Simulation summary

- amorphous HfO2 with 6.7 OH per nm², HfCl4 adsorbed on a full inhibitor layer of acetylacetone (enol) (bound by Hacac + OH* → C5H7O2* + H2O; 3.3 per nm²), 1.19 nm² cell: transition-state theory on r2SCAN+rVV10 (remark: not checked against measurements; one patch of a glass that a learned potential made; the adsorbed precursor has a lower state, perhaps behind a barrier; with estimated vibrations) activation energy for molecular desorption from the Arrhenius equation at 250 °C 0.58 eV, log10 of the desorption prefactor of the molecularly adsorbed species in s⁻¹ at 250 °C 18.2, log10 of the rate coefficient for molecular desorption in s⁻¹ at 150 °C 11.3, log10 of the rate coefficient for molecular desorption in s⁻¹ at 250 °C 12.6